DFT results

With ωB97X-D3(BJ), we obtain for the gas-phase protolysis Cu(dmap)2 + HN(CH3)2 → Cu(N(CH3)2)(dmap) + Hdmap (Hdmap: 1-dimethylamino-2-propanol, dmap: 1-dimethylamino-2-propoxide) a Cu-N bond length in the first product (bond formed by the reaction) of 1.81 Å, a Mayer bond order of the new Cu-N bond in the first product of 1.04, a Hirshfeld charge q(Cu) in the first product of 0.49 e, a length of the new hydrogen–oxygen bond in the second reaction product of 0.97 Å and a MBO(H–O) for the new bond in the second product of 0.96.